Computed values

Calculations on a gadolinium substitutional on magnesium in Al$_2$MgO$_4$ spinel with r²SCAN yield a Bader charge on Gd for defect charge state q = +1 of 2.15 e.